InGa2B2P5 (R3m), at 1.5 GPa | r²SCAN | volume per atom 17.5 Å³/atom
Ga4In2PSb5 (P3m1, No. 156), -1.2% isotropic strain within the (11-20) plane | r²SCAN | elastic strain energy 2.715 meV/atom | average in-plane normal stress (+ tensile, − compressive) -1.304 GPa
InAu2Sb (Pm, No. 6) | MACE-MPA-0 (machine-learned potential) | bulk elastic modulus 68 GPa
Zn3PbTe4 (P-43m, No. 215) | SevenNet-l3i5+D3(BJ) (machine-learned potential) | volume per atom 32.1 Å³/atom